Computed values

compound	system	theory	remark	calculated mean in-gap impurity-band position ⟨EIB⟩ − E_VBM (majority spin) [eV]	calculated energy of the in-gap impurity band bottom in the majority-spin channel with respect to the valence band edge [eV]	calculated upper edge of the majority-spin impurity band in the gap, measured from the valence band maximum [eV]	degree of filling of the spin-majority impurity band in the forbidden gap [%]	degree of localisation on N of the majority-spin impurity band in the gap [%]	in-gap IB weight on the NN atoms of N (majority spin, ↑) [%]
4H-SiC (P63mc) with N on 2.78% of the Si sites (1.3×10²¹ cm⁻³)	periodic array of neutral dopants, site beside 4 C (quasi-cubic), at the undoped r2SCAN lattice, site symmetry m, no spin-orbit coupling	HSE06 on r2SCAN geometries	not checked against measurements; another form is close in energy, and other methods may prefer it; the valence band edge is ill-defined	0.88	0.60	1.11	100	34	32
N-substituted 4H-SiC (P63mc, 2.08% of Si atoms replaced, dopant density 1.0×10²¹ cm⁻³)	uncharged dopants in a regular array, each on a hexagonal site next to 4 carbon atoms, r2SCAN lattice as before doping, 3m symmetry at the dopant, SOC ignored	HSE06 on r2SCAN geometries	not checked against measurements; another form is close in energy, and other methods may prefer it	0.96	0.93	0.96	100	33	33